Computed values

| crystal | symmetry | theory | elastic shear modulus [GPa] | tensile modulus [GPa] |
|---|---|---|---|---|
| monoclinic MnIn17Ga18As35S | Pm | r²SCAN+rVV10 | 35 | 90 |
| rhombohedral PbLu6Bi9Te24 | R3m | r²SCAN+rVV10 | 17 | 44 |
| rhombohedral TiVRe10N6 | R3m | r²SCAN | 228 | 575 |
| hexagonal Mg2Be3(PO4)3(OH)·6H2O | P6_3 | r²SCAN | 39 | 97 |
| orthorhombic Cu24Al7Sb | Amm2 | r²SCAN | 43 | 117 |
| orthorhombic Mg4Co7Ge | Amm2 | r²SCAN | 59 | 152 |
| monoclinic MoPoO5 | P2_1/c | r²SCAN | 28 | 73 |
| rhombohedral CsPt2Se3 | R-3m | r²SCAN+rVV10 | 16 | 42 |
| tetragonal Mn4Pd | I4/m | r²SCAN | 55 | 138 |
| tetragonal FePd5Pt4Cu2 | P4/mmm | r²SCAN | 66 | 179 |
| trigonal KZr2S3 | P-3m1 | r²SCAN | 42 | 107 |
| orthorhombic Sc6Pd6CuAl16 | Immm | r²SCAN | 71 | 179 |
| trigonal Ca8MgCd3As4Te6 | P-3m1 | r²SCAN+rVV10 | 31 | 76 |
| cubic zirconium ditelluride | Fd-3m | r²SCAN+D4 | 19 | 47 |
| cubic Zn3Ga6Al4Ge3P16 | P-43n | r²SCAN+rVV10 | 55 | 137 |
| tetragonal KAgAl3 | I4mm | r²SCAN | 26 | 66.1 |
| CuTcO4 | P3121 | r²SCAN+U+rVV10 | 5 | 14 |
| hexagonal TaRe3N6 | P6_3/mcm | r²SCAN | 101 | 268 |
| CoSn-type RhPb | - | r²SCAN | 56 | 146 |
| tetragonal Ba3Lu2O5Cl2 | I4/mmm | r²SCAN | 38 | 98 |
| Li4Ba6Mg2NF17 | P4/mmm | r²SCAN | 49 | 122 |
| tetragonal Zn3CoSe4 | P-4m2 | r²SCAN | 29 | 77 |
| triclinic MgVO3 | P-1 | r²SCAN | 89 | 228 |
| tetragonal La3Co4Si2B2Br | I-4m2 | PBEsol | 38 | 102 |
| tetragonal GaRhTeO6 | P4_2nm | r²SCAN | 102 | 267 |
| hexagonal Y2NiSi3 | P6/mmm | r²SCAN | 81 | 195 |
| monoclinic Mg3AlTe4 | P2/m | r²SCAN | 11 | 29 |
| rhombohedral Ru3Ir | R-3m | r²SCAN | 207 | 520 |
| Rb4Tl2PbHg8CdS16 | F222 | r²SCAN | 10 | 26 |
| triclinic Na2BiS2 | P-1 | r²SCAN+rVV10 | 12 | 31 |
| hexagonal Mo3Fe3SiP2 | P-62m | r²SCAN | 94 | 248 |
| monoclinic Bi3O4I | P2/c | r²SCAN+rVV10 | 24 | 60 |